DFT results

1. BN cluster model B(NH2)(OH)–NHB(NH2)2 undergoing B–N bond cleavage by HF (aq), microsolvated by 3 extra waters, 1 mol/L etchant, associative route: PBE0-D3(BJ)/SMD//B3LYP-D4 (remark: this method missed its lab check; the change with temperature is unreliable; probably overstates the barrier, as another protonated group would leave first) log₁₀(k_TST/s⁻¹) per bond (80 °C, [etchant] = 1 M) 5.9
2. aqueous-phase Si–N bond scission by F⁻/NH4⁺ in the SiN_x model cluster Si(NHSiH3)F2-NHSiH3, 1 M pre-complexed etchant, +3 explicit H2O, associative route: LC-ωPBE-D3(BJ)/SMD//B3LYP-D4 (remark: this method missed its lab check; the change with temperature is unreliable; a lower path may exist; ωB97M-V's Si-N barriers are far below those from measured etch rates) log₁₀(k_TST/s⁻¹) per bond (80 °C, [preassociated etchant] = 1 M) 4.3
3. wet HF2⁻ etch of the Si-B bond of SiF3-BH3⁻ (boron-doped Si cluster), microsolvated by 3 extra waters, 1 mol/L etchant, associative route: ωB97M-V/C-PCM//B3LYP-D4 (remark: this method missed its lab check; the change with temperature is unreliable; continuum solvation is poor at so high a charge) log₁₀(k_TST/s⁻¹) per bond (80 °C, [etchant] = 1 M) -6.0
4. aqueous H2O2 + HF oxidation of the Si–H bond of Si(OH)–H on the edge of a Si₁₀ cage (H-capped cluster model of Si(100)), 3 additional explicit water molecules, 1 M preassociated etchant, stepwise oxidation: r2SCAN-D4/SMD//B3LYP-D4 (remark: this method missed its lab check; the change with temperature is unreliable) log₁₀(k_TST/s⁻¹) per bond (80 °C, [preassociated etchant] = 1 M) 1.7
5. aqueous cleavage of the Si-Si bond of SiH(OSiH3)2-SiH3 (a cluster model of silicon's native oxide) by HF with H3O⁺, 1 M pre-complexed etchant, +3 explicit H2O, associative route: PBE0-D3(BJ)/SMD//B3LYP-D4 (remark: this method missed its lab check; the change with temperature is unreliable) log₁₀(k_TST/s⁻¹) per bond (80 °C, [preassociated etchant] = 1 M) -7.2
6. the aqueous oxidation of the Ge-Ge bond of Ge(GeH3)(SiH3)(OH)-GeH3 (a cluster model of SiGe) by peracetic acid, 3 further explicit waters, etchant at 1 mol/L, one-step oxidation: ωB97M-V/C-PCM//B3LYP-D4 (remark: this method missed its lab check; ωB97M-V's barriers for Ge and SiGe are far above those from measured etch rates) log₁₀(k_TST/s⁻¹) per bond (25 °C, [etchant] = 1 M) -9.4
7. wet-etch step in which aqueous HF2⁻ and NH4⁺ together break the Si-N bond of the SiCN model Si(CH3)(OH)2-NHSiH3, 1 M pre-complexed etchant, +3 explicit H2O, associative route: LC-ωPBE-D3(BJ)/SMD//B3LYP-D4 (remark: this method missed its lab check; the change with temperature is unreliable; ωB97M-V's Si-N barriers are far below those from measured etch rates) log₁₀(k_TST/s⁻¹) per bond (80 °C, [preassociated etchant] = 1 M) 2.2
8. SiF3–OSiH3 + H2O (aqueous Si–O cleavage, SiO2 cluster model), pure water, 6 explicit water molecules added, via the associative pathway: r2SCAN-D4/SMD//B3LYP-D4 (remark: this method missed its lab check; the change with temperature is unreliable; rough, as its top isn't a saddle) lg(k/s⁻¹) per bond from Eyring theory in pure H2O at 80 °C 8.5, lg(k/s⁻¹) per bond from Eyring theory in pure H2O at 160 °C 7.9
9. aqueous Si-Si cleavage reaction between HF and the SiF3-Si(OH)3 cluster model of silicon, microsolvated by 3 extra waters, 1 mol/L etchant, associative route: LC-ωPBE-D3(BJ)/SMD//B3LYP-D4 (remark: this method missed its lab check; the change with temperature is unreliable) log₁₀(k_TST/s⁻¹) per bond (80 °C, [etchant] = 1 M) -4.9
10. the aqueous cleavage of the Si-H bond of Si(SiH3)3-H (a cluster model of silicon) by OH⁻, 6 further explicit waters, etchant at 1 mol/L, associative path: PBE0-D3(BJ)/SMD//B3LYP-D4 (remark: this method missed its lab check; the change with temperature is unreliable) log₁₀(k_TST/s⁻¹) per bond (80 °C, [etchant] = 1 M) 0.0
11. the aqueous oxidation of the Si-Si bond of Si(OH)3-Si(SiH3)(GeH3)2 (a cluster model of SiGe) by H2O2, 3 further explicit waters, etchant at 1 mol/L, multistep oxidation: r2SCAN-D4/SMD//B3LYP-D4 (remark: this method missed its lab check; the change with temperature is unreliable) log₁₀(k_TST/s⁻¹) per bond (80 °C, [etchant] = 1 M) 2.9
12. oxidation of the Zn–S bond in the ZnS cluster model Zn(OH)(H2O)2-SH by Br2 in aqueous solution, reactants plus 3 explicit H2O, etchant conc. 1 M, multistep oxidative route: LC-ωPBE-D3(BJ)/SMD//B3LYP-D4 (remark: this method missed its lab check; the change with temperature is unreliable; the metal has fewer neighbors than in many solids, so may react far more easily than its film; the metal may hold too few waters; ωB97M-V's barriers on metals are below measured ones) log₁₀(k_TST/s⁻¹) per bond (80 °C, [etchant] = 1 M) 4.8
13. H3PO4-mediated Zr–O bond scission in the ZrO2 model cluster Zr(OH)3-OZr(OH)3 in water, explicit solvation by 4 further H2O, 1 mol dm⁻³ etchant, mechanism in which the metal first coordinates the new ligand: PBE0-D3(BJ)/SMD//B3LYP-D4 (remark: this method missed its lab check; the change with temperature is unreliable; a lower path may exist; the metal has fewer neighbors than in many solids, so may react far more easily than its film; the metal may hold too few waters; ωB97M-V's barriers on metals are below measured ones; forms with a further bridge, which can be much lower, were left out) log₁₀(k_TST/s⁻¹) per bond (80 °C, [etchant] = 1 M) 4.2, log₁₀(k_TST/s⁻¹) per bond (160 °C, [etchant] = 1 M) 5.7
14. cleavage of the Si–N bond of the silicon nitride cluster model SiF3-NHSiH3 by HF in aqueous solution, microsolvated by 6 extra waters, 1 mol/L etchant, associative route: ωB97M-V/C-PCM//B3LYP-D4 (remark: this method missed its lab check; the change with temperature is unreliable; ωB97M-V's Si-N barriers are far below those from measured etch rates) log₁₀(k_TST/s⁻¹) per bond (80 °C, [etchant] = 1 M) 4.1
15. oxidation of the Si-Ge bond of Si(OH)3-GeH3, a molecular model of SiGe, by CH₃C(O)OOH with HF in aqueous solution, 3 additional explicit water molecules, 1 M preassociated etchant, stepwise oxidation: LC-ωPBE-D3(BJ)/SMD//B3LYP-D4 (remark: this method missed its lab check; the change with temperature is unreliable; ωB97M-V's barriers for Ge and SiGe are far above those from measured etch rates) log₁₀(k_TST/s⁻¹) per bond (80 °C, [preassociated etchant] = 1 M) -3.7
16. HF-assisted aqueous H2O2 oxidation of Si-H in the Si(SiH3)2(OH)-H model cluster of silicon, 3 additional explicit water molecules, 1 M preassociated etchant, stepwise oxidation: r2SCAN-D4/SMD//B3LYP-D4 (remark: this method missed its lab check; the change with temperature is unreliable) log₁₀(k_TST/s⁻¹) per bond (80 °C, [preassociated etchant] = 1 M) 2.0